Formula	Space group	Method	Mean distance from the Ag site to its 13 nearest neighbours [Å]
RhAgSi2	No. 11	DFT (PBEsol)	2.980